DFT results

amorphous InGaZnO4 cooled from the melt at 270 K/ps, O atom (bonded to 3 In at 2.11 to 2.13 Å), quenched sample no. 5, free of defects by HSE06 on r²SCAN geometries (remark: such values missed their lab check; a learned potential made the glass) -> quadrupole coupling C_Q of ¹⁷O 5.94 MHz
amorphous indium gallium zinc oxide with an atomic ratio of In:Ga:Zn = 1:1:2, O atom (bonded to 1 In, 1 Ga and 2 Zn; 2.43 Å from the defect) at an O vacancy (charge +2; the missing O was bonded to 2 In and 2 Zn; nearest metals In at 2.0 Å, Zn at 2.4 Å, In at 2.5 Å, Zn at 3.2 Å and Zn at 3.3 Å) by r²SCAN (remark: such values missed their lab check; a learned potential made the glass; includes a lasting rearrangement of the glass) -> quadrupole coupling C_Q of ¹⁷O -2.95 MHz, field-gradient asymmetry η 0.67
Ga2O3 in the amorphous phase, O atom (bonded to 3 Ga; 3.80 Å from the defect) at an O vacancy (charge 0; the missing O was bonded to 3 Ga; nearest metals Ga at 1.4 Å, Ga at 1.5 Å, Ga at 2.3 Å, Ga at 3.2 Å and Ga at 3.6 Å) by HSE06 on r²SCAN geometries (remark: such values missed their lab check; a learned potential made the glass) -> quadrupole coupling C_Q of ¹⁷O 5.75 MHz
amorphous In-Ga-Zn oxide (In:Ga:Zn = 2:1:1), O atom (bonded to 3 In and 1 Zn at 1.99 to 2.34 Å), defect-free, quenched sample 7 by LAK on r²SCAN geometries (remark: such values missed their lab check; a learned potential made the glass) -> quadrupole coupling C_Q of ¹⁷O 3.13 MHz
In2O3 in the amorphous phase, O atom (bonded to 3 In; 3.84 Å from the defect) at interstitial H (charge -1; as H on metal; nearest metals In at 2.0 Å, In at 2.0 Å, In at 2.6 Å, In at 2.8 Å and In at 3.4 Å) by r²SCAN (remark: such values missed their lab check; a learned potential made the glass; usually not the lowest form at this charge) -> quadrupole coupling C_Q of ¹⁷O 4.88 MHz, field-gradient asymmetry η 0.70
amorphous indium gallium zinc oxide with an atomic ratio of In:Ga:Zn = 4:2:3, O atom (bonded to 2 In and 1 Zn; 2.77 Å from the defect) at an O vacancy holding one H (charge -1; as H on metal; the missing O was bonded to 2 In and 2 Zn; nearest metals Zn at 1.8 Å, Zn at 1.9 Å, In at 2.1 Å, In at 2.5 Å and Zn at 3.6 Å) by LAK on r²SCAN geometries (remark: such values missed their lab check; a learned potential made the glass; it may ionize in a larger cell; metals trap two of the electrons, and in HSE06 such forms are almost never as stable as charge +1; the sign means little, as η is near 1) -> quadrupole coupling C_Q of ¹⁷O -5.22 MHz
amorphous indium gallium zinc oxide with an atomic ratio of In:Ga:Zn = 1:3:2, O atom (bonded to 3 Ga; 3.56 Å from the defect) at an O vacancy holding one H (charge +1; as H on metal; the missing O was bonded to 1 In and 2 Ga; nearest metals Ga at 1.9 Å, Ga at 1.9 Å, In at 2.7 Å, Zn at 3.4 Å and In at 3.5 Å) by HSE06 on r²SCAN geometries (remark: such values missed their lab check; a learned potential made the glass) -> quadrupole coupling C_Q of ¹⁷O 5.27 MHz
amorphous indium gallium zinc oxide with an atomic ratio of In:Ga:Zn = 10:1:1, O atom (bonded to 4 In; 3.27 Å from the defect) at an O vacancy (charge 0; the missing O was bonded to 4 In; nearest metals In at 1.9 Å, In at 2.1 Å, In at 2.3 Å, In at 2.3 Å and In at 3.4 Å) by HSE06 on r²SCAN geometries (remark: such values missed their lab check; a learned potential made the glass) -> quadrupole coupling C_Q of ¹⁷O 1.87 MHz